DFT results

Q: What does r2SCAN meta-GGA give for a periodically ordered alloy containing 1 S_N per 8 N lattice sites in aluminum nitride (P6_3mc) (wurtzite, charge-neutral Al8N7S supercell, space group P3m1, uniaxial tension along [0001], other stress components relaxed) (remark: run without spin, though a magnetic state lies lower at the highest stress)?
A: The lateral strain in the [2-1-10] direction at 1% elongation is -0.2 %, the lateral strain in the [2-1-10] direction at 2.5% elongation is -0.5 %, the lateral strain in the [2-1-10] direction at 5% elongation is -0.8 %, the lateral strain in the [2-1-10] direction at 7.5% elongation is -1.1 %, the lateral strain in the [2-1-10] direction at 10% elongation is -1.3 % and the lateral strain in the [2-1-10] direction at 11.8% elongation is -1.4 %.

Task: estimate the r2SCAN meta-GGA result for a periodically ordered alloy containing 1 Ge_Si per 2 Si lattice sites in silicon (Fd-3m) (F-43m SiGe cell, zero net charge, [111] tensile loading, transverse and shear stresses relaxed).
Answer: lateral strain ε_lat normal to the plane containing the load axis and [1-10] at 1% longitudinal tensile strain -0.1 %, lateral strain ε_lat normal to the plane containing the load axis and [1-10] at 2.5% longitudinal tensile strain -0.3 %, lateral strain ε_lat normal to the plane containing the load axis and [1-10] at 5% longitudinal tensile strain -0.6 %, lateral strain ε_lat normal to the plane containing the load axis and [1-10] at 7.5% longitudinal tensile strain -0.8 %, lateral strain ε_lat normal to the plane containing the load axis and [1-10] at 10% longitudinal tensile strain -1.0 % and lateral strain ε_lat normal to the plane containing the load axis and [1-10] at 12.5% longitudinal tensile strain -1.1 %

Q: What does r2SCAN meta-GGA give for a periodically ordered alloy containing 1 Be_Ga per 8 Ga lattice sites in gallium arsenide (F-43m) (F-43m Ga7BeAs8 cell, zero net charge, [111] tensile loading, transverse and shear stresses relaxed)?
A: The lateral strain in the [1-10] direction at 13.1% elongation is -1.9 %, the lateral strain in the [1-10] direction at 13.7% elongation is -1.9 %, the lateral strain in the [1-10] direction at 15% elongation is -1.9 % and the lateral strain in the [1-10] direction at 17.5% elongation is -1.9 %.

Task: estimate the r2SCAN meta-GGA result for a periodically ordered alloy containing 1 Sn_Ge per 2 Ge lattice sites in germanium (Fd-3m) (F-43m GeSn cell, zero net charge, [111] tensile loading, transverse and shear stresses relaxed).
Answer: lateral strain ε_lat normal to the plane containing the load axis and [1-10] at 15% longitudinal tensile strain -1.7 %, lateral strain ε_lat normal to the plane containing the load axis and [1-10] at 17.5% longitudinal tensile strain -2.0 %, lateral strain ε_lat normal to the plane containing the load axis and [1-10] at 20% longitudinal tensile strain -2.3 % and lateral strain ε_lat normal to the plane containing the load axis and [1-10] at 22.5% longitudinal tensile strain -2.5 %

Q: What does r2SCAN meta-GGA give for titanium nitride (Fm-3m) (pulled along [100] under a steady isostatic pressure of 4 GPa, otherwise free to deform, stress and strain zeroed after pressurization) (remark: past the first instability in r2SCAN)?
A: The lateral strain ε_lat normal to the plane containing the load axis and [010] at 10% longitudinal tensile strain is -1.4 %, the lateral strain ε_lat normal to the plane containing the load axis and [010] at 12.5% longitudinal tensile strain is -1.8 %, the lateral strain ε_lat normal to the plane containing the load axis and [010] at 15% longitudinal tensile strain is -2.1 %, the lateral strain ε_lat normal to the plane containing the load axis and [010] at 17.5% longitudinal tensile strain is -2.4 % and the lateral strain ε_lat normal to the plane containing the load axis and [010] at 20% longitudinal tensile strain is -2.7 %.